{"formula": "Li2MgPt(111) slab", "sg": "Fm-3m, No. 225", "xc": "PBE", "work function [eV]": 3.15}
{"formula": "LiGa3O5", "sg": "C2/m", "xc": "r2SCAN", "formation enthalpy [eV per atom]": -2.02}
{"formula": "alpha-ZrSi", "sg": "Pnma", "measured": "formation enthalpy -37 kcal/mol (FeB type, 298 K)", "xc": "r2SCAN", "formation enthalpy [eV per atom]": -0.98}
{"formula": "Sc2Ni2PbBi", "sg": "P-4m2, No. 115", "xc": "r2SCAN", "ρ_calc [g cm⁻³]": 8.62, "signed distance to the hull of all other phases (positive above) [meV atom⁻¹]": -22, "energy of cohesion [eV per atom]": 4.33, "DOS at EF [per eV per atom]": 0.59}